When the band of the bend of OH bonded to Si (mixed with the Si-O stretch of OH bonded to Si; motion of the slab's own bonds; the 3rd highest in wavenumber of 3 such; 2 modes per cell) at the reacting site before the step O-H* + SiH3(NiPr2) → O-SiH3* + HNiPr2 on amorphous SiO2 with 4.1 OH/nm² (lateral cell size 1.5 nm²) is calculated with r2SCAN+rVV10 (remark: one small patch, and a learned potential made the glass), the share of the named motion in the band is 59 %.
When the band of the bend of OH bonded to Ga (mixed with the bend of OH bonded to two Zn; one mode per cell) at the reacting site before the step O-H* + O-SiH2(NEt2)* → (O)2SiH2* + HNEt2 (earlier: SiH2(NEt2)2 binds at O-H and loses NEt2 as HNEt2) on amorphous InGaZnO4 with 6.9 OH/nm² (lateral cell size 1.2 nm²) is calculated with r2SCAN+rVV10 (remark: one small patch, and a learned potential made the glass), the share of the named motion in the band is 74 %.
We ran r2SCAN+rVV10 on the band of the antisymmetric deformation of CH3 bonded to C (mixed with the scissor of CH2 bonded to C and N; 2 modes per cell) at the reacting site after the step N-Hf(NH2)(NEtMe)2* + NH3 → N-Hf(NH2)2(NEtMe)* + HNEtMe (earlier: Hf(NEtMe)4 binds at N-H and loses NEtMe as HNEtMe, then NH3 replaces the grafted group's NEtMe with NH2, releasing HNEtMe) on β-Si3N4(0001) with 6.0 NH2 and 6.0 NH per nm² (1.5 nm² cell) (remark: the product may have lower forms) and found that its share of the named motion in the band is 71 %.
When the band of the bend of GeH bonded to B and two Ge (mixed with the Ge-B stretch of BH2 bonded to two Ge; skeletal bend at GeH bonded to B and two Ge; the lower in wavenumber of 2 such; one mode per cell) at the reacting site after the step BH3(g) → BH2* + H* (at the two atoms of one dimer (bare Ge and bare Ge)) on clean, 2×1-reconstructed (001) face of germanium (lateral cell size 2.6 nm²) is calculated with r2SCAN+rVV10 (remark: other bonds also changed, which the equation doesn't show; the product may have lower forms), the share of the named motion in the band is 43 %.